Simulation summary

r2SCAN+rVV10, from the optical spectrum run on NaAlSi (space group P4/nmm) finished: plasma frequency ωp of the free electrons = 1.64 eV
r2SCAN+rVV10 run on MoO2Br2 (molybdenum dibromide dioxide) (space group Cc) finished: ΔEf = -1.42 eV atom⁻¹; vs experiment: MoO2Br2 (phase not stated): formation enthalpy -641 kJ/mol (298 K, hydrolysis calorimetry)
r2SCAN+rVV10 run on HgCl2 (mercuric chloride) (space group Pnma) finished: frequency of the lowest Γ-point optical mode = 10 1/cm, wavenumber of the highest vibrational mode at the Brillouin zone center with TO–LO splitting = 376 1/cm
LDA run on Hf3Ni3Sb4 (space group I-43d), compare: mixture finished: V_LDA = 17.63 Å^3/atom, formation energy in the local density approximation = -0.646 eV atom⁻¹
strained cells' stresses (r2SCAN) run on Na3Sc7S12 (space group C2/m), temperature: 300, bands: hse06, carriers: holes, doping: 19 finished: longitudinal modulus M passed to AMSET = 113 GPa
r2SCAN run on LiAgF4 (space group Ibam) finished: mean atomic volume = 12.0 Å^3/atom
HSE06 run on Rb3BP2 (space group Immm) finished: theoretical min. direct gap = 2.58 eV
r2SCAN+rVV10 run on Hg2SO4 (mercurous sulfate) (space group P2/c) finished: D_calc = 7.20 g/cm3, energy above the convex hull of competing phases = -59 meV atom⁻¹, E_coh = 3.36 eV atom⁻¹
r2SCAN+rVV10 run on AlI3 (space group P21/c) finished: D_calc = 4.13 g/cm3, E_coh = 2.75 eV atom⁻¹; vs experiment: density 3.95 g/cm³ (printed as specific gravity), cohesive energy 2.46 eV per atom (heats of formation)
r2SCAN+rVV10 run on RbCu3Cl4 (space group I222) finished: pressure coefficient of the mean refractive index = 48.89 10⁻³ per GPa, stress-optical constant C_max = 77.3 per TPa, largest longitudinal-mode acousto-optic figure of merit = 76.73 10⁻¹⁵ s³/kg, Brillouin figure (n⁷p²/ρv)_max = 977.6 10⁻⁹ m² s/kg
r2SCAN run on ScPS4 (scandium thiophosphate) (space group P-1) finished: high-frequency dielectric constant ε∞ = 5.50
r2SCAN, from the optical spectrum run on RbPt3B (space group P6/mmm) finished: plasma frequency ωp of the free electrons = 4.53 eV
r2SCAN run on LuMo6S8 (space group R-3) finished: imaginary part of the interband dielectric function averaged over 800–2500 nm = 2.8, average C_abs/V of a small sphere in water (λ = 700–1350 nm) = 1.1 μm² per μm³, average C_abs/V of a small sphere in water (λ = 400–700 nm) = 8.1 μm² per μm³
r2SCAN run on Rb2LiSeI (space group P4/nmm) finished: mean atomic volume = 35.8 Å^3/atom
HSE06 run on TlSr2NbO6 (space group R-3) finished: theoretical min. direct gap = 4.12 eV, D_calc = 6.78 g/cm3, energy above the convex hull of competing phases = 12 meV atom⁻¹
r2SCAN+rVV10 run on α-rubidium azide (space group I4/mcm) finished: ΔEf = -0.25 eV atom⁻¹; vs experiment: formation enthalpy -0.29 kJ/mol, or -0.000751 eV/atom